With r2SCAN shifted to the HSE06 gap, we obtain for double perovskite Ca₂LuNbO₆ a direct-transition absorption onset at α = 1 × 10⁴ cm⁻¹ of 5.12 eV, a theoretical absorption onset relative to the band gap of 0.11 eV, a direct-transition absorption onset at α = 10 × 10⁴ cm⁻¹ of 5.24 eV, a direct-transition absorption coefficient α(589 nm) of 0.00 per μm and an ideal solar cell efficiency η (thickness L = 0.5 μm, direct absorption) of 0.0 %.

Calculations on CaMnAl11 [C2/m] with r²SCAN yield a mean atoms-in-molecules (AIM) charge on Ca of 1.33 e, a mean atoms-in-molecules (AIM) charge on Mn of -1.17 e and a mean atoms-in-molecules (AIM) charge on Al of -0.01 e.

Calculations on Ca₃PdSi₃ [C2/m] with r²SCAN yield an optical dielectric constant (real part, 633 nm) of 8.2 and an imaginary part of the dielectric constant at a wavelength of 633 nm of 11.

Calculations on C14H20N6NiS4 [P-1] with r2SCAN+rVV10 yield an elastic constant C44 of 10.3 GPa, an elastic constant C55 of 1.1 GPa, an elastic constant C66 of 2.7 GPa, an elastic constant C14 of -0.9 GPa, an elastic constant C15 of -0.6 GPa and an elastic constant C16 of 0.8 GPa.

With HSE06, we obtain for RbZnScCl₆ [P3̄1c] a theoretical direct gap E_g^dir of 5.34 eV and a bandgap calculated with spin–orbit coupling (SOC) of 5.31 eV.

With r2SCAN+rVV10, we obtain for Pb₃GeBr₆Cl₂ [C2/m] an electron band mass of 0.42 m₀.

Calculations on NaCd2Zn2P3 [R-3m] with r2SCAN + spin-orbit coupling yield an E_g (r2SCAN+SOC) of 0.69 eV.

With r2SCAN+U, we obtain for Ca3NiMnO6 [R-3c] a 3d-projected electron count per Ni site in the occupied bands of 8.2, an occupied Ni 3d band center relative to the valence band maximum of -2.82 eV, a 3d-projected electron count per Mn site in the occupied bands of 4.8, an occupied Mn 3d band center relative to the valence band maximum of -3.70 eV, a 2p-projected electron count per O site in the occupied bands of 5.2 and an occupied O 2p band center relative to the valence band maximum of -2.19 eV.